{"formula": "gaseous SeO", "case": "name: selenium monoxide", "xc": "binary-encounter-Bethe (BEB) theory on Hartree-Fock orbitals with an ωB97M-V threshold", "remark": "not checked against measurements", "total ionisation cross section σ_ion for 12 eV electrons [Å²]": 0.270, "total ionisation cross section σ_ion for 15 eV electrons [Å²]": 0.898, "total ionisation cross section σ_ion for 20 eV electrons [Å²]": 1.97, "total ionisation cross section σ_ion for 30 eV electrons [Å²]": 3.49, "total ionisation cross section σ_ion for 50 eV electrons [Å²]": 4.74, "total ionisation cross section σ_ion for 70 eV electrons [Å²]": 5.02}
{"formula": "gaseous BMe2(OSiH3)", "case": "name: dimethyl(siloxy)borane", "xc": "binary-encounter-Bethe (BEB) theory on Hartree-Fock orbitals with an ωB97M-V threshold", "remark": "not checked against measurements", "total ionisation cross section σ_ion for 12 eV electrons [Å²]": 0.176, "total ionisation cross section σ_ion for 15 eV electrons [Å²]": 1.02, "total ionisation cross section σ_ion for 20 eV electrons [Å²]": 3.89, "total ionisation cross section σ_ion for 30 eV electrons [Å²]": 8.26, "total ionisation cross section σ_ion for 50 eV electrons [Å²]": 11.9, "total ionisation cross section σ_ion for 70 eV electrons [Å²]": 12.7}
{"formula": "gaseous TaCl5(SMe2)", "case": "name: pentachloro(dimethyl sulfide)tantalum", "xc": "binary-encounter-Bethe (BEB) theory on Hartree-Fock orbitals with an ωB97M-V threshold", "remark": "not checked against measurements; Hartree-Fock's electronic state may differ from DFT's", "total ionisation cross section σ_ion for 12 eV electrons [Å²]": 0.344, "total ionisation cross section σ_ion for 15 eV electrons [Å²]": 2.82, "total ionisation cross section σ_ion for 20 eV electrons [Å²]": 9.42, "total ionisation cross section σ_ion for 30 eV electrons [Å²]": 18.5, "total ionisation cross section σ_ion for 50 eV electrons [Å²]": 25.9, "total ionisation cross section σ_ion for 70 eV electrons [Å²]": 27.4}
{"formula": "gaseous HfCl4(NMe3)", "case": "name: tetrachloro(trimethylamine)hafnium", "xc": "binary-encounter-Bethe (BEB) theory on Hartree-Fock orbitals with an ωB97M-V threshold", "remark": "not checked against measurements; Hartree-Fock's electronic state may differ from DFT's", "total ionisation cross section σ_ion for 12 eV electrons [Å²]": 0.332, "total ionisation cross section σ_ion for 15 eV electrons [Å²]": 2.53, "total ionisation cross section σ_ion for 20 eV electrons [Å²]": 8.48, "total ionisation cross section σ_ion for 30 eV electrons [Å²]": 16.9, "total ionisation cross section σ_ion for 50 eV electrons [Å²]": 23.9, "total ionisation cross section σ_ion for 70 eV electrons [Å²]": 25.4}
{"formula": "gaseous GaCl3(SMe2)", "case": "name: trichloro(dimethyl sulfide)gallium", "xc": "binary-encounter-Bethe (BEB) theory on Hartree-Fock orbitals with an ωB97M-V threshold", "remark": "not checked against measurements", "total ionisation cross section σ_ion for 12 eV electrons [Å²]": 0.205, "total ionisation cross section σ_ion for 15 eV electrons [Å²]": 2.37, "total ionisation cross section σ_ion for 20 eV electrons [Å²]": 7.03, "total ionisation cross section σ_ion for 30 eV electrons [Å²]": 13.6, "total ionisation cross section σ_ion for 50 eV electrons [Å²]": 19.1, "total ionisation cross section σ_ion for 70 eV electrons [Å²]": 20.2}
{"formula": "gaseous RhF2Cl", "case": "name: chlorodifluororhodium", "xc": "binary-encounter-Bethe (BEB) theory on Hartree-Fock orbitals with an ωB97M-V threshold", "remark": "not checked against measurements; Hartree-Fock's electronic state may differ from DFT's", "total ionisation cross section σ_ion for 12 eV electrons [Å²]": 0.0413, "total ionisation cross section σ_ion for 15 eV electrons [Å²]": 0.500, "total ionisation cross section σ_ion for 20 eV electrons [Å²]": 1.90, "total ionisation cross section σ_ion for 30 eV electrons [Å²]": 4.65, "total ionisation cross section σ_ion for 50 eV electrons [Å²]": 7.38, "total ionisation cross section σ_ion for 70 eV electrons [Å²]": 8.34}
{"formula": "gaseous ZrCl4(CO)", "case": "name: carbonyltetrachlorozirconium", "xc": "binary-encounter-Bethe (BEB) theory on Hartree-Fock orbitals with an ωB97M-V threshold", "remark": "not checked against measurements; Hartree-Fock's electronic state may differ from DFT's", "total ionisation cross section σ_ion for 12 eV electrons [Å²]": 0.0854, "total ionisation cross section σ_ion for 15 eV electrons [Å²]": 1.54, "total ionisation cross section σ_ion for 20 eV electrons [Å²]": 5.81, "total ionisation cross section σ_ion for 30 eV electrons [Å²]": 11.7, "total ionisation cross section σ_ion for 50 eV electrons [Å²]": 16.6, "total ionisation cross section σ_ion for 70 eV electrons [Å²]": 17.7}
{"formula": "gaseous Mg(CF3)Cl", "case": "name: chloro(trifluoromethyl)magnesium", "xc": "binary-encounter-Bethe (BEB) theory on Hartree-Fock orbitals with an ωB97M-V threshold", "remark": "not checked against measurements", "total ionisation cross section σ_ion for 12 eV electrons [Å²]": 0.0672, "total ionisation cross section σ_ion for 15 eV electrons [Å²]": 0.866, "total ionisation cross section σ_ion for 20 eV electrons [Å²]": 2.55, "total ionisation cross section σ_ion for 30 eV electrons [Å²]": 5.51, "total ionisation cross section σ_ion for 50 eV electrons [Å²]": 8.37, "total ionisation cross section σ_ion for 70 eV electrons [Å²]": 9.30}